DFT results

Compound, Space group, System, Method, N(E_F) [states/(eV atom)]
tetragonal MoSi₂, "I4/mmm, no. 139", "B randomly substituted for Si, 5.8 per 100 lattice sites, or 9% of the Si sites", LDA on PBEsol geometries, 0.28